Task: estimate the PBEsol result for RbAsH2 (space group Pc).
Answer: net spin moment 0.00 Bohr magnetons per atom

Q: What does r²SCAN give for PtSnSe (space group Pca2_1)?
A: The net spin moment is 0.00 Bohr magnetons per atom.